Crystal	Case	Functional	Remark	E_B(Pt 4f7/2) (E_F = 0, calibrated to one experimental line) [eV]	Binding energy offset of the platinum 4f7/2 photoemission peak from the substrate's own peak [eV]	Initial-state Pt 4f7/2 chemical shift referenced to the substrate signal [eV]	Final-state component of the Pt 4f7/2 CLS (referenced to the substrate line) [eV]
pristine platinum (111) substrate	surface Pt atom (bonded to 9 Pt, and to O of the adsorbate; level with the adsorbate-free surface's top heavy atom; one of 2 alike) beside the adsorbed product of the step OMe* → O* + CH3* (earlier: OMe is adsorbed alone), θ = 0.94 nm⁻²	r²SCAN ΔSCF on r²SCAN+rVV10 geometries	the program warned about the relaxation's electronic state; the product may have lower forms	71.32	0.26	0.11	0.15